First-principles data

crystal, space group, functional, remark, result
cadmium silver arsenide CdAg4As2, R-3m, MS-PBEl, doubtful: it includes the strain energy of another functional's geometry, formation energy from the elements 0.08 eV per atom
titanium rhenium sulfide TiReS4, P-3m1, rev-vdW-DF2, -, net magnetization 0.05 μ_B/atom
Zr3PtPdNiAl3, P-6, DFT (r2SCAN), -, V/N 17.1 Å^3/atom
U2N3I3, Pm, rVV10, -, largest local magnetic moment (spin contribution) 0.141 Bohr magnetons